Computed values

## clean (110) surface of tungsten, Hf(NO3)4 adsorbed on a full inhibitor layer of acetic acid (bound by AcOH → C2H3O2* + ½ H2; 7.4 per nm²), less one molecule per cell,, surface cell area 1.48 nm²
transition-state theory on optB88-vdW//r2SCAN+rVV10 results
remark: not checked against measurements; the adsorbed precursor is ionized, so this holds only at about one per cell; with estimated vibrations
Arrhenius activation energy for molecular desorption (250 °C): 1.16 eV
log10 k_des (k_des in s⁻¹) for desorption of the intact molecule at 150 °C: 3.9
log10 k_des (k_des in s⁻¹) for desorption of the intact molecule at 250 °C: 6.5
log10 k_des (k_des in s⁻¹) for desorption of the intact molecule at 350 °C: 8.3